Simulation summary

## a bilayer of GaSe-type GaInS2 (S-Ga-In-S from the bottom) midway between AbbA BaaB and AbbA CbbC stacking, sites lettered from the bottom, anions in capitals
rev-vdW-DF2 results
remark: not checked against measurements
relative energy with respect to AbbA BaaB stacking: 14.37 meV per unit cell
interlayer spacing d (between the facing atomic planes): 3.154 angstrom
potential step (top vacuum minus bottom vacuum): -633.5 mV

## a bilayer of GaSe-type Ga2SSe (S-Ga-Ga-Se from the bottom) on GaS with its upper layer shifted 1/6 of the cell's long diagonal from AbbA AccA stacking, sites lettered from the bottom, anions in capitals, strained to a common lattice, AbbA BaaB is at 1/3
r²SCAN+rVV10 results
remark: not checked against measurements
relative energy with respect to AbbA BaaB stacking: 41.55 meV per unit cell
interlayer spacing d (between the facing atomic planes): 3.546 angstrom
potential step (top vacuum minus bottom vacuum): 214.6 mV